Task: estimate the rev-vdW-DF2 result for NH2 adsorbed on Mo(321) precovered with 2.7 CH2CHCH2 per nm² (1.11 nm² cell) (remark: this method missed its lab check on clean surfaces).
Answer: formation energy referenced to gas-phase NH3 and H2 -1.39 eV and adsorption energy relative to that on the clean surface (positive = destabilized) 0.33 eV

Task: estimate the DFT (r2SCAN) result for interstitial oxygen close to the interface between Al2O3 and Al0.25Ga0.75N(0001) (5.9 Å into the Al0.25Ga0.75N from interface 1, the Ga face, (0001), of Al0.25Ga0.75N against Al2O3, bonded to 1 Al + 3 Ga at charge +2, bonded to 1 Al + 2 Ga at charge -2, Fermi level at the VBM of Al0.25Ga0.75N, against O2 molecules) (remark: one site in one model; its depth differs with its charge; not checked against measurements).
Answer: ΔH_f (q = -2) 5.98 eV

Q: What does HISS give for interstitial O near the interface of SiO2 with the ±c faces of 4H-SiC (2.2 Å into the 4H-SiC from interface 2, the C face, (000-1), of 4H-SiC against SiO2, bonded to 3 Si at charge +2, bonded to 1 C + 2 Si at charge -2, Fermi level at the VBM of 4H-SiC, against O2 molecules) (remark: one site in one model; involves a charge that breaks a bond of the interface's own; not checked against measurements)?
A: The ΔH_f (q = -1) is 2.88 eV and the ΔH_f (q = -2) is 6.32 eV.

Q: What does r2SCAN+rVV10//rev-vdW-DF2 give for CH2CH2I on F-precovered Rh(111) (9.9 F/nm²) (cell cross-section 1.01 nm^2) (remark: the same calculation in rev-vdW-DF2 missed its lab check on clean surfaces; the slab's lower magnetic state isn't used)?
A: The formation energy w.r.t. CH4(g) + HI(g) + H2(g) is 0.51 eV.

Q: What does optB88-vdW//rev-vdW-DF2 give for CHCHN adsorbed on Al-terminated Ni2Al3(10-11) (remark: the same calculation in rev-vdW-DF2 missed its lab check)?
A: The formation energy w.r.t. CH4(g) + NH3(g) + H2(g) is 1.24 eV.

Q: What does rev-vdW-DF2 give for CH3CH2CH adsorbed on Si/Ti-terminated Ti5Si3(0001) (remark: this method missed its lab check; the program warned about an electronic state)?
A: The formation energy referenced to gas-phase CH4 and H2 is 0.90 eV.

Task: estimate the hybrid DFT (HSE06) result for an O2 molecule at an interstitial site in amorphous InGaZnO with an In:Ga:Zn ratio of 5:1:3 (at a site beside a void where it rests at charge 0 as a triplet O2 molecule, with O bonded to Zn at 2.18 Å, Zn at 2.28 Å, and O bonded to In at 2.60 Å, Fermi level at the conduction band minimum, against O2 gas) (remark: a learned potential made the glass; not checked against measurements, and a related check on crystals missed; without dispersion; one site in one model).
Answer: charged-state formation energy (q = -1) 0.49 eV and charged-state formation energy (q = -2) 0.29 eV

Task: estimate the rev-vdW-DF2 result for SiH3SiH2 adsorbed on Ru(0001) precovered with 3.1 Me-amd per nm² (1.59 nm² cell, Me-amd: N,N'-dimethylacetamidinate) (remark: this method missed its lab check on clean surfaces; an adsorbate has partly split).
Answer: formation energy referenced to gas-phase SiH4 and H2 -3.12 eV